scheelite-type NaIO4 (space group I41/a) / r2SCAN meta-GGA / optical dielectric constant 2.99 / lowest optic-mode frequency ω_opt,min 97 cm^-1 / ω_max(Γ) with LO–TO splitting 873 cm^-1 / in-phase vibration frequency of Na and its periodic replicas 150 cm^-1
KBF4 (space group P-421c) / r2SCAN meta-GGA / optical dielectric constant 1.76 / lowest zone-center optical phonon frequency 33 cm^-1 / ω_max(Γ) with LO–TO splitting 1147 cm^-1
ordered AgBr0.5Cl0.5 (space group P4/mmm, tetragonal) / r2SCAN meta-GGA / optical dielectric constant 4.86 / lowest optic-mode frequency ω_opt,min 29 cm^-1 / ω_max(Γ) with LO–TO splitting 170 cm^-1 / in-phase vibration frequency of Ag and its periodic replicas 66 cm^-1
Cs3SbO4 (space group Pnma, orthorhombic) / r2SCAN meta-GGA / optical dielectric constant 2.88
Cu3VO4 (space group I-42m) / r2SCAN meta-GGA / optical dielectric constant 10.19
TlI (space group Cmcm) / r2SCAN meta-GGA / optical dielectric constant 5.94 / lowest zone-center optical phonon frequency 21 cm^-1 / ω_max(Γ) with LO–TO splitting 90 cm^-1 / mean polar phonon frequency 45 cm^-1; vs experiment: electronic permittivity 7.7 (square of refractive index, labelled sodium D line)
Sr2CdWO6 (space group P21/c, monoclinic) / r2SCAN meta-GGA / optical dielectric constant 4.34 / lowest zone-center optical phonon frequency 74 cm^-1 / ω_max(Γ) with LO–TO splitting 816 cm^-1 / mean polar phonon frequency 172 cm^-1
Li4Ge4Te3Se3 (space group Cm, monoclinic) / r2SCAN meta-GGA / optical dielectric constant 16.09
BAsO4 (space group P-43n) / r2SCAN meta-GGA / optical dielectric constant 2.44 / lowest optic-mode frequency ω_opt,min 114 cm^-1 / ω_max(Γ) with LO–TO splitting 1105 cm^-1 / Reststrahlen band width (Re ε < 0) within 770–1250 cm⁻¹ 184 cm^-1
NaLi2BN2 (space group I4/mmm, tetragonal) / DFT (PBEsol) / optical dielectric constant 3.47 / lowest zone-center optical phonon frequency 13 cm^-1 / ω_max(Γ) with LO–TO splitting 1803 cm^-1
Ga2S3 (space group C2/m, monoclinic) / r2SCAN meta-GGA / optical dielectric constant 7.34; vs experiment: Ga2S3 (γ, F-43m): electronic permittivity 5.8 (298 K, infrared reflectivity)
ordered CuBr0.5Cl0.5 (space group R-3m, rhombohedral) / r2SCAN meta-GGA / optical dielectric constant 6.44 / lowest zone-center optical phonon frequency -76 cm^-1 / ω_max(Γ) with LO–TO splitting 192 cm^-1
Cu2SiSe3 (space group Cc) / r2SCAN meta-GGA / optical dielectric constant 10.25
Sr2HfTiO6 (space group P21/c) / r2SCAN meta-GGA / optical dielectric constant 4.75 / lowest zone-center optical phonon frequency 57 cm^-1 / ω_max(Γ) with LO–TO splitting 827 cm^-1 / mean polar phonon frequency 152 cm^-1
BiSbS3 (space group P21/m) / r2SCAN meta-GGA / optical dielectric constant 9.89 / lowest zone-center optical phonon frequency 35 cm^-1 / ω_max(Γ) with LO–TO splitting 325 cm^-1 / mean polar phonon frequency 52 cm^-1
Li2SiO3 (space group Cmc21, orthorhombic) / r2SCAN meta-GGA / optical dielectric constant 2.56 / lowest zone-center optical phonon frequency 210 cm^-1 / ω_max(Γ) with LO–TO splitting 1147 cm^-1